Task: estimate the HSE06 result for the TiTaIr2 (110) surface in P4/mmm (6.1 Å slab).
Answer: work function 4.55 eV

Task: estimate the r2SCAN result for the Ru3PtGa4 (10-10) surface in R-3m (3.7 Å slab).
Answer: work function 4.63 eV

Q: What does r2SCAN give for the Mo8Ru (110) surface in I4/mmm (13.2 Å slab)?
A: The work function is 4.78 eV.

Task: estimate the r²SCAN+rVV10 result for Re substituting for Mo (8-fold site) in a sheet of MoSTe (1 in 12).
Answer: work function 4.21 eV

Task: estimate the PBEsol result for the Zr3Ga3Al (100) surface in C2/m (9.7 Å slab).
Answer: work function 3.80 eV

Q: What does HSE06 give for the TaRu2Ge (100) surface in I4/mmm (6.2 Å slab)?
A: The work function is 4.59 eV.

Q: What does r²SCAN+SOC give for the SrAg2Al2 (100) surface in I4/mmm (8.7 Å slab)?
A: The work function is 3.53 eV.

Q: What does r2SCAN give for the Va_B× defect in a sheet of BSe (calculated in a cell of 36 atoms) (remark: doubtful)?
A: The work function is 5.31 eV.

Q: What does PBEsol give for a thin (110)-oriented layer of VWFe2 (slab thickness of about 8 Å)?
A: The work function is 4.79 eV.

Q: What does HSE06 give for the Co5GeSi4 (110) surface in P4/m (18.1 Å slab)?
A: The work function is 4.54 eV.

Q: What does HISS give for the Va_Se× defect (next to 1 Sb and 2 Ti) in a sheet of TiSbSe4 (calculated in a cell of 36 atoms)?
A: The work function is 5.59 eV.

Task: estimate the r²SCAN+SOC result for the Sc3Sb2S (11-20) surface in P-3m1 (5.9 Å slab).
Answer: work function 3.96 eV

Task: estimate the r2SCAN result for the GdGa2 (11-20) surface in P6/mmm (4.2 Å slab).
Answer: work function 4.06 eV

Q: What does r2SCAN give for the Co2Ni (001) surface in I41/amd (10.3 Å slab)?
A: The work function is 4.53 eV.

Q: What does PBEsol give for the TaVMo (100) surface in P4/nmm (6.2 Å slab)?
A: The work function is 3.92 eV.

Q: What does HSE06 give for the (10-10) surface of Ti3W3Al2 in R32 (10.2 Å film)?
A: The work function is 3.98 eV.

Task: estimate the N12 result for the SrAu2Al2 (100) surface in P4/nmm (6.7 Å slab).
Answer: work function 3.24 eV

Q: What does r2SCAN give for the (10-10) surface of ZrRhAs in P-62m (11.5 Å film) (remark: doubtful: the cell's symmetry or starting geometry may have kept it from a lower structure)?
A: The work function is 3.48 eV.

Q: What does PBEsol give for a thin (001)-oriented layer of MoCo2 (~8 Å thick ({0001} of the parent hexagonal lattice))?
A: The work function is 4.95 eV.

Task: estimate the r2SCAN result for the (100) surface of Mn2CrGeN in I4/mcm (10.3 Å film) (remark: doubtful).
Answer: work function 3.52 eV

Q: What does PBEsol give for the hexagonal CsVCl3 (11-20) surface in P63/mmc (10.8 Å slab) (remark: not the ground state)?
A: The work function is 3.08 eV.

Q: What does r²SCAN+SOC give for the (11-20) surface of PtB in P-3m1 (4.6 Å film)?
A: The work function is 5.23 eV.

Task: estimate the r2SCAN result for the (100) surface of TiV3 in P4/nmm (7.5 Å film).
Answer: work function 3.50 eV

Task: estimate the r2SCAN result for the Fe5PtPd4 (110) surface in P4/mmm (7.6 Å slab).
Answer: work function 4.56 eV